Calculated properties

| Formula | Symmetry | Functional | Result |
|---|---|---|---|
| CoLu$_{2}$B$_{6}$ | No. 55 | r²SCAN | Re ε$_{r}$ at 633 nm wavelength 6.8; Im(ε) at 633 nm 16 |
| InRuTi$_{2}$ | No. 123 | r²SCAN | imaginary dielectric function ε$_{2}$ (interband only) at 0.5 eV 33; imaginary dielectric function ε$_{2}$ (interband only) at 0.75 eV 25; imaginary dielectric function ε$_{2}$ (interband only) at 1 eV 26; imaginary dielectric function ε$_{2}$ (interband only) at 1.25 eV 28; imaginary dielectric function ε$_{2}$ (interband only) at 1.5 eV 31; imaginary dielectric function ε$_{2}$ (interband only) at 2 eV 33 |
| SnGa$_{11}$Ag | No. 12 | r²SCAN | ratio of absorption cross-section to particle volume for a small sphere suspended in water at wavelengths of 400 to 700 nm 3.6 μm²/μm³; ratio of absorption cross-section to particle volume for a small sphere suspended in water at wavelengths of 700 to 1350 nm 0.97 μm²/μm³ |
| YPdB4 | I4/mmm | r²SCAN | imaginary dielectric function ε$_{2}$ (interband only) at 3 eV 9.9; imaginary dielectric function ε$_{2}$ (interband only) at 5 eV 7.0 |